PET-MAD-S 1.6 (machine-learned potential) run on TaTiSi₂ in Pmmm, on the lattice of TiVSi2 finished: lowest optical phonon at the zone centre (negative if imaginary) = 107.4 cm⁻¹
PBE run on Sn₅PbBa₄O₁₅ in P4/mmm finished: mean electron mass = 0.17 electron masses
PBE run on PtNi in Pm3̄m finished: density of states within about 0.2 eV of the Fermi level = 1.676 states/eV per atom, mean Fermi velocity = 3.225 10⁵ m/s
GW (G0W0 from PBE) run on NiYSb in F4̄3m finished: computed band gap = 0.9 eV